DFT results

DFT (LDA) run on cubic potassium copper fluoride, neutral H in an interstitial position, supercell size: 40 atoms finished: density of states within about 0.4 eV of the Fermi level = 0.333 states/eV per atom
DFT-PBEsol run on Pt5B2 [P-1] finished: density of states within about 0.4 eV of the Fermi level = 0.383 states/eV per atom
DFT (LDA) run on A15 Nb3Sn [Pm-3n] finished: density of states within about 0.4 eV of the Fermi level = 1.196 states/eV per atom
DFT-r2SCAN run on WAl₅ [#182], Re incorporated on the W sublattice, on 1 of 6 sublattice sites finished: density of states within about 0.4 eV of the Fermi level = 0.189 states/eV per atom
r2SCAN-L run on HfB₁₂ (hafnium dodecaboride) [#225], Ga incorporated on the B sublattice, 8.33% Ga-doped finished: density of states within about 0.4 eV of the Fermi level = 0.121 states/eV per atom
DFT-HSE06 run on YIrO₄ [#14] finished: density of states within about 0.4 eV of the Fermi level = 0.225 states/eV per atom
DFT-PBEsol run on Fe₆Co₄PdNi [#99] finished: density of states within about 0.4 eV of the Fermi level = 0.926 states/eV per atom, spin polarisation near the Fermi level = -64.29 %, largest spin moment on one atom = 2.855 μB
DFT-r2SCAN run on RuCoCu₂Al₄ [#99], Cd incorporated on the Al sublattice (next to 6 Al, 4 Co and 4 Cu), on 1 of 16 sublattice sites finished: density of states within about 0.4 eV of the Fermi level = 0.306 states/eV per atom, spin polarisation near the Fermi level = -4.14 %, net spin moment of the cell = 1.735 μB, largest spin moment on one atom = 0.670 μB
DFT-PBEsol run on YZnIn2 [P4/mmm] finished: density of states within about 0.4 eV of the Fermi level = 0.363 states/eV per atom
DFT-r2SCAN run on Sr₂Au₄ZnSi₃ [#115], neutral missing Sr atom, supercell size: 30 atoms finished: density of states within about 0.4 eV of the Fermi level = 0.371 states/eV per atom
OFR2 run on epsilon-dititanium nitride [#136] finished: density of states within about 0.4 eV of the Fermi level = 0.497 states/eV per atom
DFT-PBEsol run on BaCuAs [#194], neutral As on the Cu site, supercell size: 24 atoms finished: density of states within about 0.4 eV of the Fermi level = 0.236 states/eV per atom
HISS+SOC run on HfTi₅V₂N₄ [#6], Mo incorporated on the vanadium sublattice (site 1 of 2), 16.7% Mo-doped finished: density of states within about 0.4 eV of the Fermi level = 0.317 states/eV per atom
optB88-vdW run on CaPdAs₂ [#11], Ga incorporated on the As sublattice (4-fold site), on 1 of 16 sublattice sites finished: density of states within about 0.4 eV of the Fermi level = 0.355 states/eV per atom
rSCAN run on B2 iron monosilicide finished: density of states within about 0.4 eV of the Fermi level = 0.485 states/eV per atom
DFT-r2SCAN run on NiGe2 [Fm-3m], neutral Ge vacancy, 24-atom cell finished: density of states within about 0.4 eV of the Fermi level = 0.365 states/eV per atom
DFT-HSE06 run on Ta4Nb2C3 [P31m], neutral Nb interstitial, 27-atom cell finished: density of states within about 0.4 eV of the Fermi level = 0.316 states/eV per atom
DFT-PBEsol run on Ru₆GeSi₅ [#47] finished: density of states within about 0.4 eV of the Fermi level = 0.174 states/eV per atom
DFT-PBEsol run on BaCa₃Co₂Na₂N₂ [#69] finished: density of states within about 0.4 eV of the Fermi level = 0.544 states/eV per atom, shear modulus (Hill average) = 29.93 GPa, Young's modulus (Hill average) = 76.00 GPa, highest zone-centre vibration of the computed cell = 759.7 cm⁻¹, energy of mixing from Ba2CoNaN and Ca2CoNaN in the P4/mmm structure = 32.53 meV/atom, Poisson's ratio (Hill average) = 0.270
r2SCAN+SOC run on Ag2CuSn [P4/mmm] finished: density of states within about 0.4 eV of the Fermi level = 0.295 states/eV per atom
HSE12s run on orthorhombic LaTiO3 [Pnma] finished: density of states within about 0.4 eV of the Fermi level = 0.292 states/eV per atom
r2SCAN+SOC run on MgBi₂ [#12], neutral missing Bi atom (12-fold site), supercell size: 36 atoms (remark: doubtful: the cells may differ in a second way, such as a distortion that only some of them made, so their differences needn't come from the stated change) finished: density of states within about 0.4 eV of the Fermi level = 0.386 states/eV per atom
DFT-r2SCAN run on Pd₄AuZn₅ [#123], neutral Zn on the Au site, supercell size: 40 atoms finished: density of states within about 0.4 eV of the Fermi level = 0.251 states/eV per atom
DFT-PBEsol run on Sc₅SbTe₄ [#87], neutral missing Sc atom (next to 2 Sb and 4 Te), supercell size: 30 atoms finished: density of states within about 0.4 eV of the Fermi level = 0.590 states/eV per atom